Simulation summary

Task: estimate the r²SCAN result for an In atom (bonded to 6 O at 2.07 to 2.40 Å) in amorphous InGaZnO_x (In/Ga/Zn molar ratio 2/1/2) (non-defective cell, melt-quench realization 7) (remark: such values missed their lab check, which had only other elements; a learned potential made the glass).
Answer: QCC C_Q for In-115 305 MHz and EFG asymmetry parameter η 0.69

Task: estimate the HSE06 on r2SCAN geometries result for an In atom (bonded to 5 O at 2.03 to 2.37 Å) in amorphous In-Ga-Zn oxide (In:Ga:Zn = 3:2:1) (defect-free, quenched sample 3) (remark: such values missed their lab check, which had only other elements; a learned potential made the glass).
Answer: QCC C_Q for In-115 190 MHz

Task: estimate the LAK on r2SCAN geometries result for an In atom (with a share of the trapped electrons; neighbours O at 2.12, 2.21, 2.26, 2.31 and 2.48 Å; nearest metal Ga at 2.77 Å; 2.0 Å from the defect) at an O vacancy (charge 0; the missing O was bonded to 2 In and 1 Ga; nearest metals Ga at 1.6 Å, In at 2.0 Å, In at 2.6 Å, In at 3.1 Å and In at 3.4 Å) in indium gallium oxide (amorphous, 2 In per 1 Ga) (remark: such values missed their lab check, which had only other elements; a learned potential made the glass; the sign means little, as η is near 1).
Answer: QCC C_Q for In-115 -70 MHz and EFG asymmetry parameter η 0.75

Task: estimate the HSE06 on r2SCAN geometries result for an In atom (bonded to 6 O at 2.15 to 2.41 Å) in amorphous InGaZnO_x (In/Ga/Zn molar ratio 3/1/1) (non-defective cell, melt-quench realization 7) (remark: such values missed their lab check, which had only other elements; a learned potential made the glass).
Answer: QCC C_Q for In-115 199 MHz